DFT results

## BaYVO4 [No. 62]
r2SCAN+U results
electrons per atom (filled shells, Ba 5p): 5.9
band centre from the valence band top (filled shells, Ba 5p): -12.66 eV
electrons per atom (filled shells, Y 4d): 1.2
band centre from the valence band top (filled shells, Y 4d): -4.32 eV
electrons per atom (filled shells, V 3d): 3.2
band centre from the valence band top (filled shells, V 3d): -2.50 eV

## AuInZrS3 [Cmcm]
r²SCAN results
electrons per atom (filled shells, Au 5d): 9.6
band centre from the valence band top (filled shells, Au 5d): -4.11 eV
electrons per atom (filled shells, In 5s): 1.4
band centre from the valence band top (filled shells, In 5s): -4.38 eV
electrons per atom (filled shells, In 5p): 1.4
electrons per atom (filled shells, Zr 4d): 2.6

## Ca3Ga3SbSi2O14 [No. 150]
r²SCAN results
electrons per atom (filled shells, Ga 4s): 0.5
band centre from the valence band top (filled shells, Ga 4s): -5.53 eV
electrons per atom (filled shells, Ga 4p): 0.8
band centre from the valence band top (filled shells, Ga 4p): -3.33 eV
electrons per atom (filled shells, Sb 5s): 0.7
band centre from the valence band top (filled shells, Sb 5s): -7.36 eV

## Sc2CoGaC [No. 123]
r²SCAN results
electrons per atom (filled shells, Ga 4p): 2.6
band centre from the Fermi level (filled shells, Ga 4p): -2.21 eV
electrons per atom (filled shells, C 2p): 3.5
band centre from the Fermi level (filled shells, C 2p): -3.63 eV

## Sc4ZrAl [No. 65]
r²SCAN results
electrons per atom (filled shells, Sc 3d): 1.8
band centre from the Fermi level (filled shells, Sc 3d): -0.98 eV
electrons per atom (filled shells, Zr 4d): 3.3
band centre from the Fermi level (filled shells, Zr 4d): -1.17 eV
electrons per atom (filled shells, Al 3p): 2.7
band centre from the Fermi level (filled shells, Al 3p): -1.96 eV

## Sc2Pd4InSn [No. 166]
r²SCAN results
electrons per atom (filled shells, Sc 3d): 1.7
band centre from the Fermi level (filled shells, Sc 3d): -2.61 eV
electrons per atom (filled shells, Pd 4d): 9.3
band centre from the Fermi level (filled shells, Pd 4d): -3.47 eV
electrons per atom (filled shells, In 5s): 1.2
band centre from the Fermi level (filled shells, In 5s): -6.38 eV

## Y4GaC2S [No. 187]
r²SCAN results
electrons per atom (filled shells, Y 4d): 1.8
electrons per atom (filled shells, Ga 4s): 1.4
band centre from the Fermi level (filled shells, Ga 4s): -5.37 eV
electrons per atom (filled shells, Ga 4p): 2.1
band centre from the Fermi level (filled shells, Ga 4p): -0.99 eV
electrons per atom (filled shells, C 2p): 3.4

## C8H8N2S [P-1]
r2SCAN+rVV10 results
electrons per atom (filled shells, S 3p): 3.6
band centre from the valence band top (filled shells, S 3p): -3.71 eV

## La4AuGaO [No. 63]
r²SCAN results
electrons per atom (filled shells, La 5d): 2.0
band centre from the Fermi level (filled shells, La 5d): -1.89 eV
electrons per atom (filled shells, La 4f): 0.2
band centre from the Fermi level (filled shells, La 4f): -2.20 eV
electrons per atom (filled shells, Au 5d): 9.5
band centre from the Fermi level (filled shells, Au 5d): -4.83 eV

## Zr6ZnGa2 [No. 189]
r²SCAN results
electrons per atom (filled shells, Zr 4d): 3.1
band centre from the Fermi level (filled shells, Zr 4d): -1.21 eV
electrons per atom (filled shells, Zn 3d): 9.9
band centre from the Fermi level (filled shells, Zn 3d): -7.13 eV
electrons per atom (filled shells, Ga 4s): 1.2
band centre from the Fermi level (filled shells, Ga 4s): -6.32 eV

## Zr9Pt11 [No. 87]
r²SCAN results
electrons per atom (filled shells, Zr 4d): 2.9
band centre from the Fermi level (filled shells, Zr 4d): -3.09 eV
electrons per atom (filled shells, Pt 5d): 8.9
band centre from the Fermi level (filled shells, Pt 5d): -3.92 eV

## C16H24CoKO10 [No. 146]
r2SCAN+rVV10 results
electrons per atom (filled shells, C 2p): 2.6
band centre from the valence band top (filled shells, C 2p): -5.74 eV
electrons per atom (filled shells, O 2p): 4.5
band centre from the valence band top (filled shells, O 2p): -4.90 eV

## TaW4Cr [No. 123]
r²SCAN results
electrons per atom (filled shells, Ta 5d): 4.0
band centre from the Fermi level (filled shells, Ta 5d): -2.59 eV
electrons per atom (filled shells, W 5d): 4.9
band centre from the Fermi level (filled shells, W 5d): -2.82 eV
electrons per atom (filled shells, Cr 3d): 5.2
band centre from the Fermi level (filled shells, Cr 3d): -2.17 eV

## YbZnGaAl2 [No. 107]
r²SCAN results
electrons per atom (filled shells, Ga 4s): 1.0
band centre from the Fermi level (filled shells, Ga 4s): -7.16 eV
electrons per atom (filled shells, Ga 4p): 2.5
band centre from the Fermi level (filled shells, Ga 4p): -3.18 eV
electrons per atom (filled shells, Al 3p): 2.3
band centre from the Fermi level (filled shells, Al 3p): -3.75 eV

## Ta2NbSb [No. 131]
r²SCAN results
electrons per atom (filled shells, Ta 5d): 4.2
band centre from the Fermi level (filled shells, Ta 5d): -2.08 eV
electrons per atom (filled shells, Nb 4d): 4.4
band centre from the Fermi level (filled shells, Nb 4d): -2.02 eV
electrons per atom (filled shells, Sb 5s): 1.3
band centre from the Fermi level (filled shells, Sb 5s): -10.95 eV

## Mg2Pd6Au [P42/mnm]
r²SCAN results
electrons per atom (filled shells, Pd 4d): 9.5
band centre from the Fermi level (filled shells, Pd 4d): -2.40 eV
electrons per atom (filled shells, Au 5d): 9.7
band centre from the Fermi level (filled shells, Au 5d): -4.51 eV

## BaMn(SO4)2 [No. 12]
r2SCAN+U results
electrons per atom (filled shells, Ba 5p): 6.0
band centre from the valence band top (filled shells, Ba 5p): -11.55 eV
electrons per atom (filled shells, Mn 3d): 5.1
band centre from the valence band top (filled shells, Mn 3d): -1.80 eV
electrons per atom (filled shells, S 3p): 1.2
band centre from the valence band top (filled shells, S 3p): -7.17 eV

## ordered KI0.25Br0.5Cl0.25 [No. 74]
r2SCAN+rVV10 results
electrons per atom (filled shells, Cl 3p): 5.8
band centre from the valence band top (filled shells, Cl 3p): -1.24 eV

## CuCoAs2O7 [P1]
r2SCAN+U results
electrons per atom (filled shells, Cu 3d): 9.2
band centre from the valence band top (filled shells, Cu 3d): -2.04 eV
electrons per atom (filled shells, Co 3d): 7.1
band centre from the valence band top (filled shells, Co 3d): -2.33 eV
electrons per atom (filled shells, As 4s): 0.5
band centre from the valence band top (filled shells, As 4s): -9.77 eV

## Sr2BiAs2 [No. 127]
r2SCAN+rVV10 results
electrons per atom (filled shells, As 4p): 4.4
band centre from the Fermi level (filled shells, As 4p): -1.50 eV

## ErNiC2 [Amm2]
r²SCAN results
electrons per atom (filled shells, Er 5d): 2.0
band centre from the Fermi level (filled shells, Er 5d): -4.36 eV
electrons per atom (filled shells, Ni 3d): 8.7
band centre from the Fermi level (filled shells, Ni 3d): -3.00 eV
electrons per atom (filled shells, C 2p): 3.3
band centre from the Fermi level (filled shells, C 2p): -5.77 eV

## Mn2Ru4GaGe [No. 166]
r²SCAN results
electrons per atom (filled shells, Ga 4p): 2.3
band centre from the Fermi level (filled shells, Ga 4p): -3.82 eV
electrons per atom (filled shells, Ge 4s): 1.3
band centre from the Fermi level (filled shells, Ge 4s): -9.89 eV
electrons per atom (filled shells, Ge 4p): 2.8
band centre from the Fermi level (filled shells, Ge 4p): -4.54 eV

## defect chalcopyrite ZnGa2Se4
r²SCAN results
electrons per atom (filled shells, Zn 3d): 10
band centre from the valence band top (filled shells, Zn 3d): -6.36 eV
electrons per atom (filled shells, Ga 4s): 1.0
band centre from the valence band top (filled shells, Ga 4s): -7.01 eV
electrons per atom (filled shells, Ga 4p): 1.7
electrons per atom (filled shells, Se 4p): 4.6

## Pd4AuIn [No. 12]
r²SCAN results
electrons per atom (filled shells, In 5p): 2.0
band centre from the Fermi level (filled shells, In 5p): -3.80 eV

## KV(SO4)2 [No. 148]
r2SCAN+U results
electrons per atom (filled shells, O 2p): 4.9
band centre from the valence band top (filled shells, O 2p): -4.18 eV

## EuNiGe3 [I4mm]
r²SCAN results
electrons per atom (filled shells, Ge 4s): 1.4
band centre from the Fermi level (filled shells, Ge 4s): -8.63 eV
electrons per atom (filled shells, Ge 4p): 2.6
band centre from the Fermi level (filled shells, Ge 4p): -3.56 eV

## Sc3P2Te [No. 164]
r²SCAN results
electrons per atom (filled shells, Sc 3d): 1.8
band centre from the Fermi level (filled shells, Sc 3d): -3.05 eV
electrons per atom (filled shells, P 3p): 4.1
band centre from the Fermi level (filled shells, P 3p): -3.33 eV
electrons per atom (filled shells, Te 5s): 1.7
band centre from the Fermi level (filled shells, Te 5s): -12.23 eV

## Ti4Ga2CN [No. 164]
r²SCAN results
electrons per atom (filled shells, C 2p): 3.3
band centre from the Fermi level (filled shells, C 2p): -3.49 eV
electrons per atom (filled shells, N 2p): 4.1
band centre from the Fermi level (filled shells, N 2p): -5.66 eV

## CsCuZnSe2 [No. 67]
r2SCAN+rVV10 results
electrons per atom (filled shells, Cs 5p): 6.0
band centre from the valence band top (filled shells, Cs 5p): -8.69 eV
electrons per atom (filled shells, Cu 3d): 9.8
band centre from the valence band top (filled shells, Cu 3d): -1.42 eV
electrons per atom (filled shells, Zn 3d): 10
band centre from the valence band top (filled shells, Zn 3d): -6.68 eV

## hcp Pb [No. 194]
r²SCAN results
electrons per atom (filled shells, Pb 6s): 1.8
band centre from the Fermi level (filled shells, Pb 6s): -8.17 eV
electrons per atom (filled shells, Pb 6p): 2.1
band centre from the Fermi level (filled shells, Pb 6p): -2.70 eV

## CrMoF6 [No. 148]
r2SCAN+U results
electrons per atom (filled shells, Cr 3d): 3.8
band centre from the valence band top (filled shells, Cr 3d): -2.67 eV
electrons per atom (filled shells, Mo 4d): 3.8
band centre from the valence band top (filled shells, Mo 4d): -2.27 eV
electrons per atom (filled shells, F 2p): 5.6
band centre from the valence band top (filled shells, F 2p): -4.45 eV

## HfCo2Au [No. 123]
r²SCAN results
electrons per atom (filled shells, Hf 5d): 3.2
band centre from the Fermi level (filled shells, Hf 5d): -3.32 eV
electrons per atom (filled shells, Co 3d): 7.9
band centre from the Fermi level (filled shells, Co 3d): -1.89 eV
electrons per atom (filled shells, Au 5d): 9.5
band centre from the Fermi level (filled shells, Au 5d): -6.07 eV